Task: estimate the SOGGA result for neutral Ti on the Ta site (TiTa) in Al6Ag3TaTi2 (I4mm, tetragonal) (simulation box of 48 atoms).
Answer: density of states within about 0.4 eV of the Fermi energy 0.662 states/eV per atom

Q: What does PET-MAD-S 1.6 (machine-learned potential) give for ordered Cd0.8Zn0.2Te (Cm, monoclinic)?
A: The lowest Γ-point phonon frequency excluding acoustic modes (imaginary reported as negative) is 30.44 1/cm.